First-principles data

| Formula | Symmetry | Case | Theory | Remark | Result |
|---|---|---|---|---|---|
| Si(110) slab with H atoms on the remaining surface sites | - | band of the antisymmetric deformation of CH3 bonded to Ga (mixed with the antisymmetric deformation of CH3 bonded to Si; 4 modes per cell) at the reacting site after the step Ga(CH3)3(g) → Ga(CH3)2* + CH3* (at two bonded surface atoms (bare Si and bare Si)), 1.3 nm² per periodic cell | r2SCAN+rVV10 | the product may have lower forms | lower end of the band's harmonic frequency range 1431 cm^-1; max. harmonic freq. in the band 1441 cm^-1 |
| TMS-functionalized α-cristobalite SiO2(101) with 2.4 O-TMS and 2.4 OH per nm² | - | C atom (in a molecule with no bond to the surface; bonded to 3 H and S) of intact adsorbed MeSO3H, adsorbate coverage of 0.61 per nm² | r2SCAN on r2SCAN+rVV10 geometries | one of several forms of this termination | Bader effective charge of carbon in the ground state -0.22 e; QTAIM charge of C in the presence of the core hole, including the hole's charge -1.19 e; adsorbate Bader electron gain in the core-hole state (overstates charge transfer) 0.08 |
| ferroelectric orthorhombic HfO2 | - | Y_Hf–Mg_Hf complex, ground-state configuration in each charge state | r2SCAN meta-GGA | the pair may not be bound; not checked against measurements | lowest principal value of the defect elastic dipole, q = -3, Fermi energy at the valence-band maximum (expansion positive) 8.6 eV; middle of the three eigenvalues of the elastic dipole P, charge state q = -3, Fermi level pinned at the VBM, P > 0 for expansion 17.5 eV; largest principal value of the elastic dipole tensor in charge state -3 with the Fermi level at the VBM (positive for lattice expansion) 19.6 eV |
| MoO2Br2* + H* → MoO2Br* + HBr* over Mo(321) at an H precoverage of 10.8 per nm² | - | slab cell with a surface area of 1.11 nm² | harmonic transition-state theory on RPBE//rev-vdW-DF2 | it may split as it lands; a ligand has nearly left the adsorbed molecule; the layer rearranges into a higher form than its reference, and a lower one may exist; close to its periodic image, so may depend on the cell's size; the path's real top is probably higher; only an estimate, as no saddle converged; may be too fast, as any rise to the separated fragments isn't counted | log10 of the forward rate coefficient in s⁻¹ per surface site at 200 °C, for unit coverages of the reactants -5.4; log10 of the forward rate coefficient in s⁻¹ per surface site at 300 °C, for unit coverages of the reactants -1.9; log10 of the forward rate coefficient in s⁻¹ per surface site at 400 °C, for unit coverages of the reactants 0.7 |
| loss of O⁻ from WOCl4(AsH3) on gas-phase electron attachment to leave neutral WCl4(AsH3) | - | - | CCSD(T)//ωB97X-D3(BJ) | not checked against measurements; some of this molecule's thresholds have a large triples correction | thermochemical threshold at 0 K 4.50 eV |
| theta-Al2O3 | C2/m | F on O's site next to Ga on Al's site, charge 0, spin 1/2, on the Al site with 4 O at a mean 1.77 Å and the O site with 3 Al at a mean 1.83 Å, about Cs symmetry, nucleus: Al with 6 O at 1.82 to 2.02 Å, 3.25 Å from the atom with the most spin, mean of 2 alike | PBEsol on HSE06 geometries | this charge is never the stable one; the isotropic part lacks core polarization | isotropic hyperfine parameter a for ²⁷Al 27.9 MHz; axial part b of the aluminum-27 hyperfine interaction (A∥ = A_iso + 2b) 1.03 MHz |
| Ru | P63/mmc | H-O pair (interstitial H and interstitial O), 96-site supercell, 2.05 Å apart, sharing no host neighbours, H beside 3 Ru, O beside 4 Ru | PBEsol on rescaled r2SCAN geometries | not checked against measurements | pair binding energy (positive when binding is favorable) -0.213 eV |
| zincblende Si0.5Ge0.5 | - | point defect P_Ge, an ordered alloy, charge +1, Td symmetry, local vibrational mode: the 2nd highest of 2, degenerate, in a phonon gap | RPBE at r2SCAN's lattice | its lab check passed, but had no case like this | harmonic vibrational frequency (64-site supercell, single k-point) 249 cm^-1 |
| reactant complex of the gas-phase ligand exchange Ti(CH3CH(CH3)O)4 + Al(CH3)3 → Ti(CH3CH(CH3)O)3(CH3) + Al(CH3CH(CH3)O)(CH3)2 | - | multiplicity = 1 | ωB97M-V//ωB97X-D3(BJ) | not checked against measurements | H(298 K) − ΣH(free reactants, 298 K) -110.5 kJ/mol |
| RuAl | Pm-3m | H-O pair (interstitial H and interstitial O), CsCl type structure, 108-site supercell | RPBE on rescaled r2SCAN geometries | not checked against measurements | binding energy E_b in the most energetically favorable arrangement identified (positive values indicate attraction) 0.027 eV |
| AlRh | Pm-3m | point defect S_i, in equilibrium with S2 at 1 bar, compound phases excluded | r2SCAN meta-GGA | not checked against measurements; the small cell strains the interstitial, raising its energy | common logarithm of the equilibrium S-to-host atom ratio in solid solution at 100 °C -74.2; common logarithm of the equilibrium S-to-host atom ratio in solid solution at 400 °C -43.1; common logarithm of the equilibrium S-to-host atom ratio in solid solution at 800 °C -28.7 |
| wurtzite GaN | P63mc | Be on Ga's site next to O on N's site, in its lowest form at each charge | HSE06 hybrid DFT | not checked against measurements | defect relaxation volume for q = 0 -5.9 Å³; dE_f/dε for biaxial strain in the (001) plane, tension positive, q = 0 176 meV/%; slope of defect formation energy vs. axial tensile strain, uniaxial stress in the [100] direction, q = 0 60 meV/% |